Calculations on intermetallic CoCuSnBi(11-20) [P3m1, #156] (4.1-Å-thick slab) with r²SCAN+rVV10 yield an electron work function of 4.36 eV.

With GGA-PBEsol, we obtain for a neutral O-site vacancy (next to 1 Ca, 3 O and 3 Rh) in calcium rhodium silver oxide (Ca2Rh3AgO8) [R3m, #160] (relative to the pure elements, supercell of 56 atoms) an energy of formation of 3.04 eV.

Calculations on intermetallic WCuAl [P3_112, #151] with rMS-RPBEl (remark: doubtful: it includes the strain energy of another functional's geometry) yield a formation energy of 0.20 eV atom⁻¹.

With HSE, we obtain for the (100) surface of CsCuF3 [P4/mbm] (9.7 Å film) (remark: doubtful: this k-mesh is coarse for a metal) an ionization potential of 7.99 eV.

Calculations on intermetallic Y5Ir4In(110) [P4/mmm, #123] (4.7-Å-thick slab) with rev-vdW-DF2 yield an electron work function of 3.50 eV.

With N12, we obtain for neutral Cu on the Nb site in intermetallic NbPd6Cu [P4/mmm, #123] (relative to the pure elements, supercell of 32 atoms) (remark: doubtful: it includes the strain energy of another functional's geometry) an energy of formation of 1.91 eV.

With HSE, we obtain for a neutral Th vacancy in ThPtIn [P-62m] (27-atom cell, from the pure elements) (remark: doubtful: it includes the strain energy of another functional's geometry) an energy of formation of 3.73 eV.

Calculations on the (100) surface of K2SnBr4 [C2/m] (6.2 Å film) with GGA-PBEsol yield an E_surf of 0.15 J/m^2.

With EAM (force field), we obtain for intermetallic Fe4NiPt5Cu2 [I4/mmm, #139] a volume of 12.4 Å³/atom.

With LDA, we obtain for a neutral Pt-site vacancy in intermetallic Ca2Pt3Zn [R-3m, #166] (24-atom host supercell) a near-Fermi-level density of states (DOS, window half-width ≈ 0.4 eV) of 0.376 states/eV per atom.

Calculations on intermetallic MgSc3In(110) [Cmcm, #63] (9.1-Å-thick slab) with r²SCAN yield an E_surf of 1.35 J/m^2.

With GGA-PBEsol, we obtain for intermetallic MgCo3Al2 [P4/mmm, #123] (remark: without LO-TO splitting) a top zone-centre optical mode of 391 cm^-1.

With MACE-MPA-0 (machine-learned potential), we obtain for strontium niobium aluminum oxide (Sr3NbAl2O9) [P-3m1, #164] a Hill-averaged shear modulus GH of 85.15 GPa, a VRH Young's modulus of 216.1 GPa, a C11 of 273.2 GPa, a C12 of 97.22 GPa, a C13 of 97.74 GPa and a C33 of 269.7 GPa.

Calculations on the (10-10) surface of palladium tin telluride (Pd6SnTe2) [P-62m, #189] (6.4-Å-thick slab) with GGA-PBEsol yield an electron work function of 4.60 eV.

With r²SCAN+SOC, we obtain for intermetallic AuCu2InSn4 [P-3m1, #164] a near-Fermi-level density of states (DOS, window half-width ≈ 0.2 eV) of 0.418 states/eV per atom.

With SCAN, we obtain for indium nickel oxide (InNiO3) [R3c, #161] a maximum local spin moment of 1.052 μ_B.

Calculations on a substitutional Bi impurity at the Sb site in hafnium zirconium gold antimonide (Hf3Zr3AuSb2) [P31m, #157] (on 1 of 6 sublattice sites) with GGA-PBEsol yield a substitution energy E_sub of 0.96 eV.

With GGA-PBEsol, we obtain for Ta on a lattice site in Pd (x_Ta = 1.85%) a near-Fermi-level density of states (DOS, window half-width ≈ 0.4 eV) of 1.612 states/eV per atom.

Calculations on a neutral N interstitial in intermetallic PdAl5 [I4/mcm, #140] (48-atom host supercell) with HSE yield a near-Fermi-level density of states (DOS, window half-width ≈ 0.4 eV) of 0.209 states/eV per atom.

With HSE, we obtain for a substitutional Cr impurity at the Ti site (site 2 of 2) in titanium tungsten molybdenum carbide (Ti2WMoC3) [P1, #1] (on 1 of 8 sublattice sites) a near-Fermi-level density of states (DOS, window half-width ≈ 0.4 eV) of 0.281 states/eV per atom.

With HSEsol, we obtain for CuLi4NCl2(100) [Immm, #71] (9.0-Å-thick slab) an ionization potential of 3.42 eV.

With r²SCAN+SOC, we obtain for ordered Hf0.75Ti0.25P(11-20) [P3m1, #156] (5.4-Å-thick slab) a theoretical band gap of 0.00 eV.

Calculations on a substitutional Cr impurity at the Mn site in MnNa2TeO6 [R3, #146] (on 1 of 4 sublattice sites) with HSE yield a theoretical energy gap between occupied and unoccupied states of 2.563 eV, a total magnetic moment per cell of 11 μ_B and a maximum local spin moment of 2.967 μ_B.

Calculations on intermetallic NiCu(10-11) [R-3m, #166] (6.4-Å-thick slab) with HSE yield a net spin moment of 0.43 Bohr magnetons per atom.

With GGA-PBEsol, we obtain for a neutral O vacancy (site 2 of 3) in AgGeAsO5 [C2/c] (32-atom cell, from the pure elements) an energy of formation of 1.82 eV.

Calculations on europium silver copper germanide (EuAgCuGe2) [F222, #22] with HSE yield a net spin moment of 1.39 Bohr magnetons per atom.

Calculations on a neutral Co-site vacancy (next to 6 Co, 5 Ni and 1 Pd) in intermetallic Co5Pd4Ni3 [Cm, #8] (36-atom host supercell) with GGA-PBEsol yield a mean outward relaxation of the nearest neighbours around the defect of -0.007 Å and a maximum atomic displacement in the host lattice of 0.084 Å.

With HSEsol, we obtain for zirconium iron boride (ZrFe3B2) [P6/mmm, #191] a near-Fermi-level density of states (DOS, window half-width ≈ 0.4 eV) of 0.434 states/eV per atom, a degree of spin polarisation around EF of 9.51 % and a maximum local spin moment of 2.661 μ_B.

Calculations on a substitutional P impurity at the Ti site in calcium titanium oxide (CaTi2O4) [Cmcm, #63] (x_P = 25%) with PBEsol+U yield a near-Fermi-level density of states (DOS, window half-width ≈ 0.4 eV) of 0.221 states/eV per atom.

Calculations on PbMn2Cl6 [P-31m] with PET-OMat-S (machine-learned potential) yield a volume of 26.3 Å³/atom.

With mBEEF, we obtain for a sheet of HfBiTe [R-3m] (2 layers) a theoretical band gap of 0.00 eV.

Calculations on a substitutional Sn impurity at the Zn site in intermetallic Mg3PtPd2Zn3 [P-62m, #189] (on 1 of 9 sublattice sites) with GGA-PBEsol yield a near-Fermi-level density of states (DOS, window half-width ≈ 0.4 eV) of 0.347 states/eV per atom.